DFT results

In experiments on Te (P3121), a = 4.45, c = 5.95 Å (hexagonal, helical chains, 295 K). According to r2SCAN-L, trigonal Te has an a-axis lattice constant of 4.657 Å and a unit-cell parameter c of 5.890 Å.